Simulation summary

## adsorbed CH3N(C)CH2 on Ir(111)
rev-vdW-DF2 results
smallest bond length between C of the adsorbate and Ir of the surface: 1.96 Å
smallest bond length between N of the adsorbate and Ir of the surface: 2.19 Å
largest C-N bond length inside the adsorbate: 1.50 Å
internal C-H bond length of the adsorbate: 1.10 Å